Calculated properties

monoclinic HfO2 (P21/c), Zr on Hf's site next to a vacancy of O, charge -1, spin 1/2, on the O site with 4 Hf at a mean 2.20 Å, about C1 symmetry, nucleus: O with 4 Hf at 2.12 to 2.26 Å, 3.89 Å from the atom with the most spin; DD-PBE0 on HSE06 geometries; isotropic ¹⁷O HFCC: -4.77 MHz; electron–nuclear dipolar coupling constant T for ¹⁷O (A∥ = A_iso + 2T): -3.14 MHz; ¹⁷O quadrupole coupling constant: -1.35 MHz; Voronoi spin population of the atom: 0.041 electrons